Calculated properties

crystal  system  functional  remark  result
gaseous TiCl3(hfac)  name: trichloro(hexafluoroacetylacetonato)titanium  PBE0-D3(BJ)//ωB97X-D3(BJ)  not checked against measurements  VIE 10.35 eV; AIE 9.82 eV; electron affinity at the fixed neutral geometry 2.61 eV; EA_ad 2.97 eV; vertical detachment energy (VDE) of the anion 3.53 eV
gaseous Mo(NtBu)Br  name: bromo(tert-butylimido)molybdenum  CCSD(T)//ωB97X-D3(BJ)  not checked against measurements; spin-contaminated  VIE 7.87 eV
gaseous WCl4(OH)  name: tetrachloro(hydroxo)tungsten  CCSD(T)//ωB97X-D3(BJ)  not checked against measurements  VIE 8.61 eV; AIE 8.36 eV; electron affinity at the fixed neutral geometry 2.89 eV; EA_ad 3.21 eV; vertical detachment energy (VDE) of the anion 3.45 eV
gaseous BCl2(NHtBu)  name: (tert-butylamino)dichloroborane  CCSD(T)//ωB97X-D3(BJ)  -  VIE 9.93 eV
gaseous TiCpF2  name: (cyclopentadienyl)difluorotitanium  CCSD(T)//ωB97X-D3(BJ)  not checked against measurements  VIE 7.81 eV; AIE 7.70 eV; electron affinity at the fixed neutral geometry 0.31 eV
gaseous Si(NH2)(OMe)3  name: aminotrimethoxysilane  CCSD(T)//ωB97X-D3(BJ)  not checked against measurements  VIE 9.95 eV; AIE 9.05 eV
gaseous Co(tBu-dad)2  name: bis(1,4-di-tert-butyl-1,4-diazabutadiene)cobalt  ωB97M-V//ωB97X-D3(BJ)  not checked against measurements; spin-contaminated  VIE 5.74 eV; AIE 5.41 eV; electron affinity at the fixed neutral geometry 0.28 eV; EA_ad 0.68 eV; vertical detachment energy (VDE) of the anion 0.84 eV
gaseous MoCl4(thf)2  name: tetrachlorobis(tetrahydrofuran)molybdenum  ωB97M-V//ωB97X-D3(BJ)  not checked against measurements; far from the other functionals  VIE 7.79 eV; AIE 7.63 eV